Simulation summary

| crystal | symmetry | system | functional | result |
|---|---|---|---|---|
| tetragonal Fe7Si (100) | I4/mmm | slab thickness = 3.9 Å | PBEsol+SOC | work function 4.92 eV |
| tetragonal PH4I | P4/nmm | 2D slab, number of layers: 1 | HSE06+D3 | ionization energy 6.79 eV |
| cubic AgMgSr2 | Fm-3m | Cd at the Mg position, 1 out of 8 | HSE06 | density of states within about 0.4 eV of the Fermi level 0.718 states/eV per atom |
| rhombohedral InTi2N (11-20) | R-3m | slab thickness = 6.1 Å | r²SCAN+SOC | surface energy 1.81 J/m2 |